Computed values

monoclinic ordered Li₂Sn₀.₅Si₀.₅S₃ (Cm) / HSE06 / E_form -1.09 eV/atom